Calculated properties

Q: What does HSE06 ΔSCF on r2SCAN+rVV10 geometries give for a Cl atom (in CH3Cl3Mo; bonded to Mo; one of 3 alike) of the adsorbed product of the step O-MoCl4* + AlMe3 → O-MoMeCl3* + AlMe2Cl (earlier: MoCl5 binds at O-H and loses Cl as HCl) on (101)-oriented α-cristobalite SiO2 with a single-silanol surface concentration of 4.9 × 10¹⁴ cm⁻² (areal coverage of 0.61 per square nanometer) (remark: not checked against measurements; the product may have lower forms)?
A: The core-level Cl 2p3/2 binding-energy shift (relative to Cl bonded to H in gaseous HCl) is -2.58 eV.

Task: estimate the r2SCAN ΔSCF on r2SCAN+rVV10 geometries result for a Cl atom (bonded to Si; Cl-Si 2.21 Å; one of 2 alike) of intact adsorbed Si2Cl6 on OH-terminated amorphous Al2O3 (7.2 OH nm⁻²) (areal coverage of 0.90 per square nanometer) (remark: not checked against measurements; one small patch, and a learned potential made the glass; the surface is metastable, as it has a lower form; a bond of the surface opens).
Answer: core-level Cl 2p3/2 binding-energy shift (relative to Cl bonded to Si in gaseous Si2Cl6) -2.64 eV, initial-state part of the Cl 2p3/2 shift (relative to Cl bonded to Si in gaseous Si2Cl6) -1.73 eV and final-state (screening) part of the Cl 2p3/2 shift (relative to Cl bonded to Si in gaseous Si2Cl6) -0.91 eV